r²SCAN+rVV10 run on C₃H₈Cl₅N₂NaO₂Os [P1̄] finished: absolute local spin moment on Os including SOC = 0.89 Bohr magnetons